The (001) surface of Ca2MnTa2O8 (C2/c) (ending in half a plane of O over 2 O, O, Ca2MnTa2, O, 2 O, 2 O and 2 O) was studied in r2SCAN+U, where its specific surface energy equals 0.85 J/m2.
Within r²SCAN, a (111)-oriented surface of Mg3PdO2(BO3)2 (#12) (O termination above a half-occupied layer of Mg2B2, 2 O, O and MgPd) is found to have a specific surface energy of 1.35 J/m2.
Within r²SCAN, a (010)-oriented surface of Ti (#69) (Ti termination above Ti) is found to have a specific surface energy of 1.80 J/m2. Experimentally, Ti (phase not stated) has a mean surface energy of 1.7 J/m² (high temperature, printed temperature unit doubtful).
A (010)-oriented surface of BaMnP2O7 (#14) (P termination above O) was studied in r2SCAN+U, where its specific surface energy equals 0.85 J/m2.
A (010)-oriented surface of La5RuTe2 (#55) (La termination above Te) was studied in r2SCAN+rVV10, where its specific surface energy equals 0.84 J/m2.
A (101)-oriented surface of SmRh2B2C (#139) (a half-occupied layer of Sm termination above Rh) was studied in r²SCAN, where its specific surface energy equals 2.06 J/m2.
Within r²SCAN, a (21-32)-oriented surface of SrCa2O3 (#164) (SrCa2O3 termination above SrCa2O3) is found to have a specific surface energy of 1.10 J/m2.
The (100) surface of FeSi-type RuSi (P213) (ending in Ru over Si) was studied in r²SCAN, where its specific surface energy equals 2.28 J/m2.